Simulation summary

We ran HSEsol on ordered TaPdGe<sub>0.5</sub>Si<sub>0.5</sub> (Pmc2<sub>1</sub>) and found that its N(E) within ~0.4 eV of E<sub>F</sub> is 0.397 states/eV per atom.